{"compound": "pristine RuAl(110)", "system": "surface Ru atom (bonded to 6 Al and 4 Ru, and to F and B of the adsorbate; 0.1 Å above the adsorbate-free surface's top heavy atom; one of 2 alike) beside intact adsorbed BF3, coverage 1.00 per nm²", "method": "r2SCAN+rVV10", "shortest Ru–Al bond length [Å]": 2.57, "longest Ru-Al bond distance [Å]": 2.62, "smallest bonded Ru–Ru distance [Å]": 2.97, "largest bonded Ru–Ru distance [Å]": 3.02, "ruthenium–fluorine bond distance to the adsorbate [Å]": 2.41, "ruthenium–boron bond distance to the adsorbate [Å]": 2.44}
{"compound": "gas-phase dissociation ZnEt2(PMe3) → ZnEt2 + PMe3", "method": "ωB97M-V//ωB97X-D3(BJ)", "remark": "not checked against measurements", "dissociation energy at 0 K [eV]": 0.34}
{"compound": "4H-SiC", "system": "(B_C–Oᵢ) defect complex, 4H polytype, charge +2, spin 1/2, on the quasi-cubic site of C, about Cs symmetry, nucleus: C with 4 Si at 1.85 to 1.90 Å, 2.87 Å from the atom with the most spin, mean of 2 alike", "method": "DFT-HSE06", "¹³C Fermi contact term a [MHz]": 5.27, "dipolar ¹³C hyperfine coupling constant T (A∥ = a_iso + 2T) [MHz]": 5.00, "site spin magnetisation (Voronoi-cell integration) [electrons]": 0.042, "s contribution to the site's PAW-sphere spin magnetisation [electrons]": 0.002, "p-orbital spin population in the atom's PAW sphere [electrons]": 0.025}
{"compound": "reaction Al(CH3CH(CH2)CH3)Cl* → Al(CH3CH(CH2)CH3)* + Cl* on Al-terminated θ-CuAl2(001)", "method": "r2SCAN+rVV10//rev-vdW-DF2", "remark": "the same calculation in rev-vdW-DF2 missed its lab check", "transition-state energy relative to the adsorbed reactant [eV]": 0.44}